DFT results

Ga2Co6Mn3Si in P-3m1 by DFT-PBEsol -> density of states within about 0.4 eV of the Fermi energy 0.488 states/eV per atom, largest on-site spin moment 2.739 Bohr magnetons
CsCl-type CsI in Pm-3m by DFT (LDA) -> calculated direct band gap 3.744 eV [expt.: band gap 6.1 eV (CsCl type)]